DFT (PBE) predicts that an isolated sheet of Sn3GeS4 has a mixing enthalpy ΔH_mix with respect to GeS and SnS in the same 2D structure of 2.689 meV per atom.
HSE06 hybrid DFT predicts that a sheet of SnGe3S4 (remark: doubtful: it includes the strain energy of another functional's geometry) has a mixing enthalpy ΔH_mix with respect to GeS and SnS in the same 2D structure of 6.179 meV per atom.